First-principles data

1. ZnNiY<sub>2</sub> (No. 123): WC elastic constant C<sub>13</sub> 58.60 GPa, elastic constant C<sub>33</sub> 113.4 GPa, elastic constant C<sub>44</sub> 34.36 GPa, isotropic Poisson ratio (VRH) 0.308, polycrystalline longitudinal sound velocity 4.493 km/s, transverse sound velocity v<sub>t</sub> of the polycrystalline aggregate 2.366 km/s
2. PbCaTeO<sub>6</sub> (No. 149): DFT-r2SCAN elastic constant C<sub>13</sub> 53.83 GPa, elastic constant C<sub>33</sub> 102.5 GPa, elastic constant C<sub>44</sub> 43.27 GPa, isotropic Poisson ratio (VRH) 0.293, polycrystalline longitudinal sound velocity 5.118 km/s, transverse sound velocity v<sub>t</sub> of the polycrystalline aggregate 2.768 km/s
3. AuPd<sub>2</sub>Ta (No. 166): DFT-PBEsol elastic constant C<sub>13</sub> 132.5 GPa, elastic constant C<sub>33</sub> 327.4 GPa, elastic constant C<sub>44</sub> 55.20 GPa, isotropic Poisson ratio (VRH) 0.367, polycrystalline longitudinal sound velocity 4.146 km/s, transverse sound velocity v<sub>t</sub> of the polycrystalline aggregate 1.899 km/s
4. SbInF<sub>6</sub> (No. 148): DFT-PBEsol (remark: doubtful: it relaxed to a cell whose proportions differ from the given one's by over 8%) elastic constant C<sub>13</sub> 9.44 GPa, elastic constant C<sub>33</sub> 36.27 GPa, elastic constant C<sub>44</sub> 21.99 GPa, isotropic Poisson ratio (VRH) -0.002, polycrystalline longitudinal sound velocity 2.508 km/s, transverse sound velocity v<sub>t</sub> of the polycrystalline aggregate 1.775 km/s
5. MnIn (P4/mmm): DFT-HSE06 elastic constant C<sub>13</sub> 39.86 GPa, elastic constant C<sub>33</sub> 102.3 GPa, elastic constant C<sub>44</sub> 17.85 GPa, max. atomic spin moment m<sub>s</sub> 4.465 μ_B, isotropic Poisson ratio (VRH) 0.307, polycrystalline longitudinal sound velocity 3.710 km/s
6. AlCr<sub>2</sub>N (No. 194): DFT-PBEsol elastic constant C<sub>13</sub> 157.6 GPa, elastic constant C<sub>33</sub> 393.8 GPa, elastic constant C<sub>44</sub> 88.62 GPa, max. atomic spin moment m<sub>s</sub> 0.245 μ_B, isotropic Poisson ratio (VRH) 0.283, polycrystalline longitudinal sound velocity 7.526 km/s
7. NbLuN<sub>2</sub> (No. 194): DFT-r2SCAN elastic constant C<sub>13</sub> 128.9 GPa, elastic constant C<sub>33</sub> 546.5 GPa, elastic constant C<sub>44</sub> 187.9 GPa, isotropic Poisson ratio (VRH) 0.212, polycrystalline longitudinal sound velocity 6.954 km/s, transverse sound velocity v<sub>t</sub> of the polycrystalline aggregate 4.202 km/s
8. Ni8Mg (I4/mmm), on the lattice of Ni8Al: DFT-PBEsol elastic constant C<sub>13</sub> 176.2 GPa, elastic constant C<sub>33</sub> 300.9 GPa, elastic constant C<sub>44</sub> 143.8 GPa, max. atomic spin moment m<sub>s</sub> 0.502 μ_B, isotropic Poisson ratio (VRH) 0.299, polycrystalline longitudinal sound velocity 6.389 km/s
9. KIrS2 (P-3m1): DFT-PBEsol elastic constant C<sub>13</sub> 39.36 GPa, elastic constant C<sub>33</sub> 111.7 GPa, elastic constant C<sub>44</sub> 31.14 GPa, isotropic Poisson ratio (VRH) 0.273, polycrystalline longitudinal sound velocity 4.660 km/s, transverse sound velocity v<sub>t</sub> of the polycrystalline aggregate 2.603 km/s
10. Zn<sub>3</sub>Cd<sub>3</sub>S<sub>2</sub>Se<sub>4</sub> (No. 156): DFT-PBEsol elastic constant C<sub>13</sub> 41.10 GPa, elastic constant C<sub>33</sub> 112.1 GPa, elastic constant C<sub>44</sub> 16.43 GPa, isotropic Poisson ratio (VRH) 0.348, polycrystalline longitudinal sound velocity 4.096 km/s, transverse sound velocity v<sub>t</sub> of the polycrystalline aggregate 1.976 km/s
11. ScInO<sub>3</sub> (No. 160): DFT-PBEsol elastic constant C<sub>13</sub> 88.57 GPa, elastic constant C<sub>33</sub> 257.5 GPa, elastic constant C<sub>44</sub> 56.79 GPa, isotropic Poisson ratio (VRH) 0.343, polycrystalline longitudinal sound velocity 6.699 km/s, transverse sound velocity v<sub>t</sub> of the polycrystalline aggregate 3.276 km/s
12. Cu<sub>2</sub>MgI<sub>4</sub> (No. 121): GFN1-xTB (tight binding) elastic constant C<sub>13</sub> 14.64 GPa, elastic constant C<sub>33</sub> 30.04 GPa, elastic constant C<sub>44</sub> 13.57 GPa, isotropic Poisson ratio (VRH) 0.271, polycrystalline longitudinal sound velocity 2.687 km/s, transverse sound velocity v<sub>t</sub> of the polycrystalline aggregate 1.506 km/s
13. FeRh<sub>4</sub>La<sub>2</sub>As<sub>3</sub> (No. 115): DFT-r2SCAN elastic constant C<sub>13</sub> 119.0 GPa, elastic constant C<sub>33</sub> 220.5 GPa, elastic constant C<sub>44</sub> 69.28 GPa, max. atomic spin moment m<sub>s</sub> 3.062 μ_B, isotropic Poisson ratio (VRH) 0.325, polycrystalline longitudinal sound velocity 5.009 km/s
14. Ni3Bi (I4/mmm): DFT-PBEsol elastic constant C<sub>13</sub> 140.9 GPa, elastic constant C<sub>33</sub> 193.5 GPa, elastic constant C<sub>44</sub> 40.33 GPa, isotropic Poisson ratio (VRH) 0.388, polycrystalline longitudinal sound velocity 4.229 km/s, transverse sound velocity v<sub>t</sub> of the polycrystalline aggregate 1.812 km/s
15. Ca<sub>2</sub>KCsAs<sub>2</sub> (No. 99): DFT-PBEsol elastic constant C<sub>13</sub> 15.79 GPa, elastic constant C<sub>33</sub> 36.27 GPa, elastic constant C<sub>44</sub> 3.70 GPa, median ħω of optical transitions 3.646 eV, isotropic Poisson ratio (VRH) 0.324, polycrystalline longitudinal sound velocity 3.281 km/s
16. Ag<sub>3</sub>Ni<sub>12</sub>Mn (No. 123): DFT-PBEsol elastic constant C<sub>13</sub> 159.7 GPa, elastic constant C<sub>33</sub> 260.7 GPa, elastic constant C<sub>44</sub> 118.0 GPa, max. atomic spin moment m<sub>s</sub> 3.066 μ_B, isotropic Poisson ratio (VRH) 0.311, polycrystalline longitudinal sound velocity 5.606 km/s